At the r²SCAN level, hexagonal Ce-In compound Ce2In in P63/mmc shows a crystal density of 7.21 g cm⁻³, a formation energy with respect to competing phases of 0 meV atom⁻¹, a cohesive energy of 3.86 eV/atom and a DOS(E_F) of 0.96 per eV per atom. At the r2SCAN+rVV10 level, orthorhombic potassium mercury selenide K2HgSe2 in Ibam shows a calculated minimum vertical gap between the valence and conduction bands of 1.69 eV. According to HSE06, rhombohedral calcium thorium oxide CaThO3 in R3c has a net magnetization of 0.00 Bohr magnetons per atom. At the r²SCAN level, orthorhombic Y-Co-Ga compound Y2Co2Ga in Immm (spin polarisation off) shows a crystal density of 6.70 g cm⁻³, a cohesive energy of 4.37 eV/atom and a DOS(E_F) of 0.90 per eV per atom.